DFT results

PbSi5C6 (#8)
functional: PET-MAD-S 1.6 (machine-learned potential)
ΔH_f: 0.09 eV per atom

molybdenum diselenide, nanosheet
functional: revPBE
vacuum work function: 4.91 eV

NbMoReS6 (#8), nanosheet, 2-layer stack
functional: r2SCAN+D3(BJ)
m_h* (harmonic average over directions): 1.430 mₑ

Ni3Al4 (#12), (001) facet, slab thickness = 13.7 Å
functional: DFT-PBE
γ_surf: 1.39 J m-2

mercury sulfide, (110)-oriented film, film thickness ~12 Å
functional: HSE06@PBE
EA: 4.95 eV

AuCuSb (#25), (010) facet, slab thickness = 6.3 Å
functional: DFT-PBEsol
vacuum work function: 4.74 eV

MnCoF4 (#35), neutral Mn-on-Co antisite defect, 24-atom supercell
functional: PBE+U
net spin magnetic moment per cell: 2 μ_B
max. atomic spin moment m_s: 4.702 μ_B

MgZn3O4 (#156), Ag on the Mg site, substitution level 1/4
functional: PET-OMat-S (machine-learned potential)
substitutional energy: 6.07 eV

HfZr2N3 (#12)
functional: optB88-vdW
theoretical VBM–CBM gap: 0.00 eV

AuCuSn2 (P-3m1), (10-10) surface, 3.7 Å film
functional: PBE+D3
density of states N(E) averaged over approximately E_F ± 0.2 eV: 0.540 states/eV per atom

delafossite copper indium oxide (#166), (11-20) facet, slab thickness = 6.7 Å
functional: LDA+U
theoretical smallest direct gap: 0.482 eV

ScInSi2O7 (#5), neutral Si self-interstitial, supercell size: 33 atoms, reference: pure elements
functional: DFT-PBE
E_form: 3.15 eV

Ta3CN2 (#38)
functional: PET-MAD-S 1.6 (machine-learned potential)
ΔH_f: -1.00 eV per atom

yttrium oxide (#167), (0001) facet, slab thickness = 5.0 Å
functional: DFT (LDA)
VBM depth below vacuum: 3.64 eV

In2Sb2Te5Se, nanosheet
functional: DFT-r2SCAN
remark: doubtful
VBM depth below vacuum: 5.46 eV

Mg5Au (#155), Cu on the Au site, substitution level 1/4
functional: DFT-PBEsol
lattice parameter a: 5.285 angstrom
c-axis lattice parameter: 14.67 angstrom
average distance from the dopant site to its 12 nearest neighbors: 3.015 angstrom
volumetric strain based on volume per atom: -0.281 %